saddle point of the gas-phase HCl + Si(CH<sub>3</sub>)(OSiH<sub>3</sub>)<sub>3</sub> → CH<sub>4</sub> + SiCl(OSiH<sub>3</sub>)<sub>3</sub> reaction, singlet path; second reactant: a molecular model of a methyl; surface modeled: a low-k organosilicate by ωB97X-D3(BJ) => forming Si–Cl bond length 2.81 Å, Si–Cl Mayer bond order (forming bond) 0.31